At the r²SCAN on r²SCAN+rVV10 geometries level, a surface Ti atom (bonded to 5 O, and to O of the adsorbate; 0.8 Å below the adsorbate-free surface's top heavy atom) beside intact adsorbed CoCp(CO)2 on clean (101) face of TiO$_2$ in the anatase structure (adsorption density 0.86 nm⁻²) shows a Bader charge of Ti (ground state) of 2.28 e.